| Compound | Symmetry | Functional | Result |
|---|---|---|---|
| pentlandite-type Co8RhS8 | - | r²SCAN | reflectance (450 nm) 61 %; reflectance (550 nm) 58 %; reflectance (633 nm) 55 %; reflectance (650 nm) 54 % |
| Rb2Pm2US6 | C2/m | r2SCAN+rVV10 | field gradient Vzz (Rb) -4.78 ×10²¹ V/m²; field gradient's asymmetry (Rb) 0.15; quadrupole coupling size (Rb) 15.4 MHz; highest NQR line (Rb) 7.74 MHz |